Simulation summary

With DFT (r2SCAN), we obtain for cubic Rh4Sr3Si4 (I-43m) a Vzz(Si) of -3.99 ×10²¹ V/m² and a η of the EFG at Si of 0.00.

Calculations on Mg6Rh2Au (P-3m1) with DFT (r2SCAN) yield a Vzz(Rh) of -1.42 ×10²¹ V/m² and a η of the EFG at Rh of 0.00.

With DFT (r2SCAN), we obtain for monoclinic AuPd4Mn (C2/m) a Vzz(Mn) of 0.45 ×10²¹ V/m², a η of the EFG at Mn of 0.17, a Mn NQCC (absolute value) of 3.61 MHz and a Mn NQR frequency ν_NQR (highest line) of 1.08 MHz.

Calculations on orthorhombic TiHf2N3 (Immm) with DFT (r2SCAN) yield a Vzz(Hf) of -1.73 ×10²¹ V/m², a η of the EFG at Hf of 0.08, a Hf NQCC (absolute value) of 141 MHz, a Hf NQR frequency ν_NQR (highest line) of 30.3 MHz, a Vzz(Ti) of -1.28 ×10²¹ V/m² and a η of the EFG at Ti of 0.05.

Calculations on orthorhombic RuTiP (Pnma) with DFT (r2SCAN) yield a Vzz(Ti) of -2.37 ×10²¹ V/m², a η of the EFG at Ti of 0.16, a Ti NQCC (absolute value) of 14.1 MHz, a Ti NQR frequency ν_NQR (highest line) of 3.02 MHz, a Vzz(Ru) of 3.30 ×10²¹ V/m² and a η of the EFG at Ru of 0.11.

Calculations on K3Y3TiS8 (R-3m) with r²SCAN+rVV10 yield a Vzz(K) of -2.29 ×10²¹ V/m², a η of the EFG at K of 0.09, a K NQCC (absolute value) of 3.34 MHz, a K NQR frequency ν_NQR (highest line) of 1.67 MHz, a Vzz(Y) of 3.40 ×10²¹ V/m² and a η of the EFG at Y of 0.11.

Calculations on trigonal Rh2SrBa3O9 (P-3m1) with DFT (r2SCAN) yield a Vzz(Sr) of -4.08 ×10²¹ V/m², a η of the EFG at Sr of 0.00, a Sr NQCC (absolute value) of 30.1 MHz, a Sr NQR frequency ν_NQR (highest line) of 5.02 MHz, a Vzz(Rh) of -2.67 ×10²¹ V/m² and a η of the EFG at Rh of 0.00.

Calculations on Tl2Ag2TeS4 (C2/m) with DFT (r2SCAN) yield a Vzz(Tl) of -6.18 ×10²¹ V/m², a η of the EFG at Tl of 0.34, a Vzz(Ag) of -2.56 ×10²¹ V/m², a η of the EFG at Ag of 0.57, a Vzz(Te) of 6.77 ×10²¹ V/m² and a η of the EFG at Te of 0.66.

With DFT (r2SCAN), we obtain for hexagonal Al3AgSr3Ge2 (P-62m) a Vzz(Sr) of 2.27 ×10²¹ V/m², a η of the EFG at Sr of 0.01, a Sr NQCC (absolute value) of 16.8 MHz, a Sr NQR frequency ν_NQR (highest line) of 2.79 MHz, a Vzz(Ag) of -2.15 ×10²¹ V/m² and a η of the EFG at Ag of 0.00.

With r²SCAN+rVV10, we obtain for CsLiPaTe3 (P21/m) a Vzz(Cs) of -3.53 ×10²¹ V/m², a η of the EFG at Cs of 0.55, a Cs NQCC (absolute value) of 0.293 MHz, a Cs NQR frequency ν_NQR (highest line) of 0.061 MHz, a Vzz(Li) of -0.033 ×10²¹ V/m² and a η of the EFG at Li of 0.97.

Calculations on tetragonal Y5Sb4Te (I4/m) with r²SCAN+rVV10 yield a Vzz(Sb) of -1.68 ×10²¹ V/m², a η of the EFG at Sb of 0.14, a Sb NQCC (absolute value) of 22.1 MHz, a Sb NQR frequency ν_NQR (highest line) of 6.60 MHz, a Vzz(Te) of -1.56 ×10²¹ V/m² and a η of the EFG at Te of 0.00.

Calculations on rhombohedral Tl2LiAsBr6 (R-3) with r²SCAN+rVV10 yield a Vzz(Li) of 0.007 ×10²¹ V/m², a η of the EFG at Li of 0.00, a Li NQCC (absolute value) of 0.0070 MHz, a Li NQR frequency ν_NQR (highest line) of 0.0035 MHz, a Vzz(Tl) of 5.87 ×10²¹ V/m² and a η of the EFG at Tl of 0.00.